Computed values

We ran GGA-PBE on an orthorhombic La4N2S3(100) slab in Pnnm (6.8 Å film) and found that its ionization energy is 4.75 eV.

We ran vdW-DF-C09 on a neutral vacant Sb site (Va_Sb) (site 3 of 3) in monoclinic BiSb3SeTe5 in Cm (30-atom cell) and found that its calculated widest band gap in the vicinity of the Fermi level is 0.387 eV and its calculated energy of the lowest unoccupied state relative to the highest occupied state is 0.000 eV.